{"compound": "BaSrPdGa", "space_group": "R3m", "system": "pressure: 6 GPa", "method": "PBEsol", "near-Fermi-level density of states (DOS, window half-width ≈ 0.2 eV) [states/eV per atom]": 0.681, "Fermi-surface average of v_F [10⁵ m/s]": 3.689}
{"compound": "ScZr2Zn", "space_group": "I-4m2", "method": "PBEsol", "near-Fermi-level density of states (DOS, window half-width ≈ 0.2 eV) [states/eV per atom]": 1.112, "Fermi-surface average of v_F [10⁵ m/s]": 2.594, "Drude ħω_p (rms average over x, y and z) [eV]": 3.367, "in-plane Drude plasma frequency [eV]": 3.403, "Drude plasma energy ħω_p along the c axis [eV]": 3.295, "ρ_0λ averaged over transport directions [10⁻¹⁶ Ω m²]": 12.87}
{"compound": "InCu2Bi", "space_group": "Pm", "system": "pressure: 8 GPa", "method": "HSE06", "near-Fermi-level density of states (DOS, window half-width ≈ 0.2 eV) [states/eV per atom]": 0.290, "Fermi-surface average of v_F [10⁵ m/s]": 11.50}
{"compound": "BaTaO3", "space_group": "Pm-3m", "method": "mBEEF", "near-Fermi-level density of states (DOS, window half-width ≈ 0.2 eV) [states/eV per atom]": 0.237}
{"compound": "AgZn3", "space_group": "I4/mmm", "system": "lattice fixed to that of PdZn3", "method": "PBEsol", "near-Fermi-level density of states (DOS, window half-width ≈ 0.2 eV) [states/eV per atom]": 0.248, "Drude ħω_p (rms average over x, y and z) [eV]": 9.002, "in-plane Drude plasma frequency [eV]": 9.218, "Drude plasma energy ħω_p along the c axis [eV]": 8.555, "ρ_0λ averaged over transport directions [10⁻¹⁶ Ω m²]": 8.676, "resistivity–mean free path product in the basal plane [10⁻¹⁶ Ω m²]": 8.450}
{"compound": "TaHf4VC3", "space_group": "P3m1", "method": "HSE06", "near-Fermi-level density of states (DOS, window half-width ≈ 0.2 eV) [states/eV per atom]": 0.469, "spin polarization around the Fermi energy [%]": 2.34, "maximum site-projected spin moment [Bohr magnetons]": 0.678}
{"compound": "MoPd2", "space_group": "I4/mmm", "system": "lattice fixed to that of TaPd2", "method": "r2SCAN", "near-Fermi-level density of states (DOS, window half-width ≈ 0.2 eV) [states/eV per atom]": 0.918, "Fermi-surface average of v_F [10⁵ m/s]": 2.020, "Drude ħω_p (rms average over x, y and z) [eV]": 2.808, "in-plane Drude plasma frequency [eV]": 2.541, "Drude plasma energy ħω_p along the c axis [eV]": 3.276, "ρ_0λ averaged over transport directions [10⁻¹⁶ Ω m²]": 18.52}
{"compound": "CoMoN2", "space_group": "P63mc", "method": "LDA", "near-Fermi-level density of states (DOS, window half-width ≈ 0.2 eV) [states/eV per atom]": 0.649, "spin polarization around the Fermi energy [%]": -40.78, "maximum site-projected spin moment [Bohr magnetons]": 0.661}
{"compound": "TaNbNi2", "space_group": "P4/mmm", "method": "MS0", "near-Fermi-level density of states (DOS, window half-width ≈ 0.2 eV) [states/eV per atom]": 0.851}
{"compound": "TaPt", "space_group": "P4/nmm", "method": "SCAN", "near-Fermi-level density of states (DOS, window half-width ≈ 0.2 eV) [states/eV per atom]": 0.432, "Fermi-surface average of v_F [10⁵ m/s]": 5.978}
{"compound": "Nb2Ta2CN3", "space_group": "Pm", "method": "r²SCAN+D3(BJ)-ATM", "near-Fermi-level density of states (DOS, window half-width ≈ 0.2 eV) [states/eV per atom]": 0.402}
{"compound": "Sn2SSeTe2", "space_group": "P3m1", "method": "HSEsol", "near-Fermi-level density of states (DOS, window half-width ≈ 0.2 eV) [states/eV per atom]": 0.118}
{"compound": "Sr2GaAuN", "space_group": "P4/mmm", "method": "LDA", "near-Fermi-level density of states (DOS, window half-width ≈ 0.2 eV) [states/eV per atom]": 0.477}
{"compound": "HfAuZnIn", "space_group": "F-43m", "method": "WC", "near-Fermi-level density of states (DOS, window half-width ≈ 0.2 eV) [states/eV per atom]": 0.297}
{"compound": "Ti2V3Cr", "space_group": "R-3m", "method": "r2SCAN", "near-Fermi-level density of states (DOS, window half-width ≈ 0.2 eV) [states/eV per atom]": 1.526}
{"compound": "AgCuAl2", "space_group": "Pmm2", "system": "lattice fixed to that of AgCuZn2", "method": "PBEsol", "near-Fermi-level density of states (DOS, window half-width ≈ 0.2 eV) [states/eV per atom]": 0.200, "Fermi-surface average of v_F [10⁵ m/s]": 7.630, "Drude ħω_p (rms average over x, y and z) [eV]": 5.546, "ρ_0λ averaged over transport directions [10⁻¹⁶ Ω m²]": 16.00}